DFT results

According to PBEsol, a single Ru adatom on chlorinated monoclinic HfO2(-111), with 2.3 terminal Cl and 6.9 bridging Cl per nm² (surface reactions not excluded) (remark: the same calculation in r2SCAN+rVV10 missed its lab check; may include a change of the surface itself; it reacts with the surface, and a lower structure may well be missing) has a binding energy against the free atom (positive if bound) of 4.79 eV.
According to HSE06, an O vacancy near the interface in HfO2/SiO2/Si(001) (2.6 Å into the amorphous SiO2 from interface 1, the upper (001) face of Si against SiO2, total charge 0, reaction: among the atoms of Si-Si + HF, a step that breaks F-H and forms Hf-O, O-Hf, Si-H and Si-F) (remark: one path at one site in one model; the reactants have a lower arrangement; not checked against measurements) has a reaction energy (final less initial state) of -3.77 eV.